First-principles data

SiH3 adsorbed on Mo(110) precovered with 1.7 (CH3)3CN per nm², 1.75 nm² cell by rev-vdW-DF2 (remark: an adsorbed state may be short-lived) → shortest Si–Mo bond length between adsorbate and surface 2.51 angstrom, shortest H–Mo bond length between adsorbate and surface 1.86 angstrom, maximum Si–H bond distance in the adsorbate 1.72 angstrom